Simulation summary

| compound | symmetry | system | functional | remark | result |
|---|---|---|---|---|---|
| IrSi | Pnma, no. 62 | point defect Hf_{Ir}, chemical-potential range limited by precipitation of the pure elements or by vacancies forming spontaneously, without other compounds as competing phases | r²SCAN | not checked against measurements | solution energy (Ir-rich, Hf from bulk Hf) 0.39 eV; solution energy (Si-rich, Hf from bulk Hf) -1.08 eV |
| rhombohedral BaTiO3 | R3m, no. 160 | point defect Y_{Ba} | HSE06 | not converged with the cell's size; the host's gap is unsure; this method missed its lab check | transition level above valence band (+1/0) 3.57 eV; transition level below conduction band (+1/0) 0.59 eV |
| silicon nitride cluster Si(NH2)(OH)2-NH2, first transition state of aqueous Si-N bond cleavage by HF2⁻ with NH4⁺ | - | 3 further explicit waters, etchant at 1 mol/L, its parts already together, associative path; at this point: Si-F forms | ωB97M-V/SMD//B3LYP-D4 | - | Si-N Wiberg bond order (bond to the leaving group) 0.51; intrinsic atomic orbital charge on the central Si 1.85 e; intrinsic atomic orbital charge on the leaving N -0.79 e; Si-F Wiberg bond order (forming bond) 0.14 |
| AlN (P63mc) with Te on 2.78% of the N sites (1.3×10²¹ cm⁻³) | - | periodic array of neutral dopants, at the undoped r2SCAN lattice, site symmetry m, no spin-orbit coupling | TASK on r2SCAN geometries | not checked against measurements; the valence band edge is ill-defined | calculated mean energy of the second-lowest majority-spin impurity band in the gap (above the valence band edge) 4.07 eV; calculated bottom of the second-lowest majority-spin impurity band in the gap (above the valence band edge) 3.94 eV; calculated top of the second-lowest majority-spin impurity band in the gap (above the valence band edge) 4.14 eV; filling of the second-lowest majority-spin impurity band in the gap 100 %; share on Te of the second-lowest majority-spin impurity band in the gap 0.0 %; share on Te's neighbors of the second-lowest majority-spin impurity band in the gap 24 % |
| HfC | Fm-3m, no. 225 | vacancy-mediated migration of Ge, on the Hf sublattice, in a pair with one Hf vacancy | r²SCAN | this method missed its lab check | activation energy of diffusion at a fixed vacancy concentration 3.02 eV |
| Cl-covered AlN(10-10) at a coverage of 8.6 Cl atoms/nm², starting from the clean surface | - | reaction Cl(g) → Cl(surface), in-plane supercell area: 0.93 nm2 | HSE06//r2SCAN+rVV10 | not checked against measurements; a rebuilt layer, which a real surface needn't reach | mean reaction energy (from zero up to this coverage) -3.01 eV |
| (101)-oriented alpha-cristobalite SiO2 with a silanol number of 4.9 OH/nm2 (all single silanols) | - | reaction B-O-H* + InMe3 → B-O-InMe2* + CH4 (next cycle's ligand exchange; following O-H* + BCl3 → O-BCl2* + HCl and then O-BCl2* + H2O → O-BCl(OH)* + HCl and then O-BCl(OH)* + H2O → O-B(OH)2* + HCl; the grafted B is bonded to one O of the surface), computational cell spanning 1.63 nm^2 | r2SCAN+rVV10 | other bonds change too | calculated gap of the thin slab with its surface states (after the step, with any gaseous product gone) 5.37 eV |
| volume diffusion of hydrogen in copper | - | - | rev-vdW-DF2 | the same calculation in r2SCAN missed its lab check | migration barrier of the interstitial H 0.32 eV |
| Au(111) (clean surface) | - | ordered monolayer of the phosphonic acid C4H11O3P (R-PO(OH)2 → RPO3* + H2, R = butyl), coverage 4.58 molecules nm⁻², 1 per surface cell | optB88-vdW on rev-vdW-DF2 geometries | this kind of calculation missed its lab check; such changes were mostly too negative; noisy by about 0.05 eV; without the herringbone reconstruction | change in work function on coating 0.02 eV |
| water-induced Sn–O bond scission in aqueous Sn(OH)F2-OSn(OH)3 (a molecular model of SnO2) | - | hydrolytic cleavage in neat water with 3 additional explicit waters | r2SCAN-D4/SMD//B3LYP-D4 | this method missed its lab check; the metal has fewer neighbors than in many solids, so may react far more easily than its film; the metal may hold too few waters; ωB97M-V's barriers on metals are below measured ones; forms with a further bridge, which can be much lower, were left out | Gibbs energy barrier at 25 °C (largest rise from the reactants or any minimum reached first) 53.2 kJ/mol; log10 of the Eyring rate per bond in s⁻¹ (25 °C, in pure water) 3.5 |
| the reaction RuCl2(CO)3* → RuCl(CO)3* + Cl* on Ru/Si-terminated CsCl-type RuSi(110) precovered with 4.1 I per nm² | - | 0.97 nm² cell | r2SCAN+rVV10//rev-vdW-DF2 | the same calculation in rev-vdW-DF2 missed its lab check on clean surfaces' barriers | activation barrier from the adsorbed reactant 0.89 eV |
| the gas-phase dissociative electron attachment e⁻ + PH2(hmds) → PH2⁻ + hmds | - | hmds: bis(trimethylsilyl)amido | B2GP-PLYP-D3(BJ)//ωB97X-D3(BJ) | not checked against measurements | thermochemical threshold energy at 0 K 2.31 eV |
| hcp Ru Σ7 (0001) twist grain boundary containing Ag | - | replacing Ru at the most open boundary site, coverage of one solute atom per 1.33 nm² | r²SCAN | this method missed its lab check | segregation energy from a substitutional site in bulk Ru (negative if bound) -0.76 eV |
| CoCp2 adsorbed on fluorinated bixbyite Y2O3(111), with 3.1 bridging F per nm² | - | intact molecule, surface coverage 0.52 nm^-2 | r2SCAN+rVV10 | - | deformation energy of the surface 0.11 eV; deformation energy of the adsorbate 0.03 eV; interaction energy of the deformed adsorbate and surface -1.40 eV; nonlocal dispersion term of the adsorption energy -0.46 eV |
| InGaAs2 | - | In primary knock-on atom (PKA), CuAu-ordered ZB, knock-on atom with 4 As neighbours, 144-atom box at 0 K, recoil direction [-0.48 -0.73 1], 14° off the nearest bond, undeflected path passing 0.6 Å from the As atom 2.5 Å ahead, single 10.9 eV recoil run | HSE06 on r2SCAN geometries | not checked against measurements | energy stored in the relaxed damage 5.20 eV |
| near-interface O vacancy in GeO2/Ge(001) | - | 2-coordinated site (all Ge) in amorphous GeO2, 0.9 Å away from interface 2 | HSE06 | one site in one model; one charge is only metastable; this method missed its lab check; includes rebonding | vertical level above valence band of Ge (charge -1 to 0) 0.01 eV; relaxation energy after the vertical transition (charge -1 to 0) 1.95 eV; mass-weighted displacement ΔQ between the charge states (0/-1) 18.0 amu^½ Å |
| amorphous phase of In-Ga-Zn-O with 1:3:6 cation stoichiometry | - | O atom (bonded to 2 Ga and 2 Zn; 3.34 Å from the defect) at an O vacancy with one H 2.9 Å away (charge -1; as H on metal; the missing O was bonded to 1 Ga and 2 Zn; the metals nearest to the vacant site are Ga at 1.5 Å, Zn at 1.7 Å, Zn at 1.8 Å, Zn at 2.7 Å and Ga at 3.3 Å) | LAK on r2SCAN geometries | such values missed their lab check; a learned potential made the glass; metals trap two of the electrons, and in HSE06 such forms are almost never as stable as charge +1 | quadrupole coupling C_Q of ¹⁷O -3.02 MHz |
| zircon-type HfSiO4 | - | B_{Si}–F_{O} complex, charge +1, spin 1/2, about Cs symmetry, nucleus: O with 1 B at 1.35 Å and 2 Hf at 2.19 to 2.31 Å, 2.41 Å from the atom with the most spin, mean of 2 alike | HSE06 | - | isotropic ¹⁷O hyperfine coupling a -4.44 MHz; axial ¹⁷O hyperfine coupling b (A∥ = a + 2b) -12.5 MHz; quadrupole coupling eQVzz/h of ¹⁷O -3.39 MHz; field-gradient asymmetry η 0.51; net spin on the atom (in its Voronoi cell) 0.071 electrons; net s spin on the atom (in its PAW sphere) 0.001 electrons |
| the product complex of the gas-phase ligand exchange Ni(CH2CHCH2)2 + SiCl(CH3)3 → Ni(CH2CHCH2)Cl + Si(CH2CHCH2)(CH3)3 | - | singlet | ωB97X-D3(BJ) | - | entropy at 298 K and 1 bar relative to the separated reactants -163.7 J/(mol K); total Hirshfeld charge on the first reactant's atoms 0.22 e |
| β-Si3N4(0001) passivated by 6.0 NH2 and 6.0 NH per nm² | - | etch step (*N)2(*NH)SiF + HF(g) + HF(g) → (*N)2SiF2···*NH2 + HF(g) (HF adding across the Si-N back bond (to *NH), with a second HF as the proton's relay), in-plane supercell area: 1.50 nm2 | rev-vdW-DF2//r2SCAN+rVV10 | r2SCAN+rVV10 missed its lab check on barriers; a higher saddle may lie on the way | activation barrier (from the adsorbed state) 1.13 eV; transition-state energy (relative to the separated reactants) -0.49 eV; reverse barrier (from an intermediate) 0.21 eV; overall barrier (largest rise from any state to a later one, desorption included) 1.79 eV |
| amorphous In-Zn oxide (In:Zn = 2:1) | - | In atom (bonded to 6 O; 3.81 Å from the defect) at an O vacancy holding two H (charge 0; as two H on metals; the missing O was bonded to 4 In; nearest metals In at 1.9 Å, In at 2.1 Å, In at 2.4 Å, In at 2.6 Å and In at 3.4 Å) | r²SCAN | not checked against measurements; a learned potential made the glass; with the core hole its sign may differ | initial-state In 1s binding-energy shift (relative to its element's mean in the defect-free film) -0.03 eV; initial-state In 1s binding-energy shift (relative to the same atom without the defect) -0.05 eV |
| gaseous Cu(nacnac)(OH2) | - | name: aqua(N,N'-dimethyl-2,4-pentanediiminato)copper | binary-encounter-Bethe (BEB) theory on G0W0 levels//ωB97X-D3(BJ) | not checked against measurements | total electron-impact ionization cross section at 50 eV 30.3 Å²; total electron-impact ionization cross section at 70 eV 32.4 Å²; total electron-impact ionization cross section at 100 eV 32.1 Å²; total electron-impact ionization cross section at 200 eV 26.6 Å²; total electron-impact ionization cross section at 500 eV 16.5 Å²; total electron-impact ionization cross section at 1000 eV 10.3 Å² |
| the reaction HCl* + O* → OH* + Cl* on Si/Ti-terminated Ti5Si3(0001) | - | - | harmonic transition-state theory on RPBE//rev-vdW-DF2 | the program warned about an electronic state | log10 of the backward rate constant in s⁻¹ (300 °C, per site at unit coverages) 2.5 |
| GaP | - | point defect Ga_{P}, charge state +1, total spin 3/2, approximate point group Td (-43m) | HSE06 | the ground state is unsure | net spin on all the Ga atoms 2.03 electrons; net spin on all the P atoms 0.97 electrons |